| compound | symmetry | theory | result |
|---|---|---|---|
| Rh5Bi8 | P-1 | r²SCAN+rVV10 | density 11.69 g/cc; energy of cohesion 4.00 eV/atom; total DOS at the Fermi energy 0.516 per eV per atom |
| Ti6MnCu4Cd2 | I4/mmm, #139 | r2SCAN meta-GGA | G-modulus 55 GPa; Young's modulus 145 GPa |